Computed values

| Formula | Symmetry | Method | Remark | Energy of mixing from NbTi3O8 and NbTa3O8 in the C2/m structure [meV/atom] |
|---|---|---|---|---|
| NbTaTi₂O₈ | C2/m | LAK | doubtful: it includes the strain energy of another functional's geometry | -36.18 |